First-principles data

trigonal Ni3CuAl6 [P3m1], sheared by +2.25% between the [1-100] and [0001] axes | SOGGA | density of states N(E) averaged over approximately E_F ± 0.2 eV: 0.235 states/eV per atom | strain energy per atom: 2.013 meV/atom | shear component of the stress tensor: 2.092 GPa
tetragonal Mo4Re [I4/m] | TM | density of states N(E) averaged over approximately E_F ± 0.2 eV: 0.813 states/eV per atom
orthorhombic Ag5Si [Amm2], ε_[100] = +3%, uniaxial | SCC-DFTB (tight binding) | density of states N(E) averaged over approximately E_F ± 0.2 eV: 0.387 states/eV per atom | strain energy per atom: 5.026 meV/atom | longitudinal stress in uniaxial tension (+) or compression (−): 2.816 GPa
orthorhombic MnIrZn4 [Immm] | HSE12 (remark: not the ground state) | density of states N(E) averaged over approximately E_F ± 0.2 eV: 0.170 states/eV per atom | spin polarization near E_F: 20.91 % | maximum atom-resolved spin moment: 4.379 μ_B
tetragonal Cu2HgPbS4 [I-42m] | rev-vdW-DF2 | density of states N(E) averaged over approximately E_F ± 0.2 eV: 0.279 states/eV per atom
tetragonal Ti5MoCu2 [I4/mmm] | OFR2 | density of states N(E) averaged over approximately E_F ± 0.2 eV: 1.344 states/eV per atom
orthorhombic Ni2In [Cmcm], ε = +3% along [100], all other strain components zero | r2SCAN-L | density of states N(E) averaged over approximately E_F ± 0.2 eV: 0.744 states/eV per atom
tetragonal BaLiPt [P4/nmm] | SOGGA (remark: doubtful) | density of states N(E) averaged over approximately E_F ± 0.2 eV: 0.474 states/eV per atom